DFT results

When Rb2PbGe2Te4 [C2/m] is calculated with r²SCAN (remark: doubtful), the hole eff. mass (directional harmonic avg.) is 0.495 m0.
When SnGeSe2 [Pmn21] (+1% uniaxial strain along [100], other dimensions held) is calculated with rev-vdW-DF2, the hole eff. mass (directional harmonic avg.) is 0.233 m0, the energy relative to the unstrained structure is 0.519 meV/atom and the applied uniaxial stress (σ > 0 for tension) is 0.730 GPa.
When rhombohedral Al3BN6Sc2 [R3] (+3% biaxial strain in (0001), no Poisson relaxation) is calculated with PBEsol (remark: doubtful), the hole eff. mass (directional harmonic avg.) is 1.907 m0.
We ran mBJ on tetragonal Ba4O10Zr3 [I4/mmm] (remark: doubtful) and found that its hole eff. mass (directional harmonic avg.) is 1.753 m0.
We ran r2SCAN+rVV10 on tetragonal Ca3In2O6 [I4/mmm] and found that its hole eff. mass (directional harmonic avg.) is 0.908 m0 and its median optical transition energy E_med is 7.834 eV.
When triclinic C4H5BrClN3 [P-1] (at 1.5 gigapascals) is calculated with r2SCAN+rVV10 (remark: doubtful), the hole eff. mass (directional harmonic avg.) is 1.359 m0.
When tetragonal ordered Hf0.5Ti0.5O2 [P-42_1m] (ε_biax = +0.5% in the (001) plane) is calculated with LDA, the hole eff. mass (directional harmonic avg.) is 2.537 m0.
We ran PBEsol on monoclinic BK3Sb2 [C2/c] (lattice parameters set to K3BAs2 values) and found that its hole eff. mass (directional harmonic avg.) is 0.576 m0.